DFT results

At the r2SCAN molecular dynamics level, the recoil ejection of AsS from the surface of GaAs(100)-(2×2), ending in As-S pairs (kick along the outward normal to the group AsS as a whole with ligands that it shared with its neighbours, which has 2 As-Ga and 2 S-Ga bonds to the surface and whose As is outermost, 1.28 nm² cell at 0 K, one trajectory after a recoil of 7.787 eV) shows a net spin moment inside the atomic spheres of the AsS at 15.08 fs of 0.00 Bohr magnetons, a net spin moment inside the atomic spheres of the AsS at 31.75 fs of 0.00 Bohr magnetons, a net spin moment inside the atomic spheres of the AsS at 52.81 fs of 0.38 Bohr magnetons, a net spin moment inside the atomic spheres of the AsS at 78.18 fs of 0.42 Bohr magnetons, a net spin moment inside the atomic spheres of the AsS at 112.15 fs of 0.56 Bohr magnetons and a net spin moment inside the atomic spheres of the AsS at 150.37 fs of 0.47 Bohr magnetons.